Calculations on an O atom (bonded to 3 In and 1 Ga; 3.39 Å from the defect) at an O vacancy (charge +2; the missing O was bonded to 4 In; nearest metals In at 2.1 Å, In at 2.2 Å, In at 2.4 Å, In at 2.7 Å and In at 3.2 Å) in In-Ga-O in the amorphous phase (In:Ga at. ratio 2:1) with HSE06 on r2SCAN geometries (remark: such values missed their lab check; a learned potential made the glass) yield a ¹⁷O C_Q of 1.11 MHz.

Calculations on an O atom (bonded to 2 Ga and 1 Zn; to 1 Ga and 2 Zn without the defect; 3.90 Å from the defect) at an O vacancy (charge +2; the missing O was bonded to 1 Ga and 2 Zn; nearest metals Zn at 1.9 Å, Ga at 2.2 Å, Zn at 2.6 Å, Ga at 3.2 Å and Ga at 3.9 Å) in amorphous Ga-Zn oxide (Ga:Zn = 1:2) with LAK on r2SCAN geometries (remark: such values missed their lab check; a learned potential made the glass; includes a lasting rearrangement of the glass) yield a ¹⁷O C_Q of 2.49 MHz.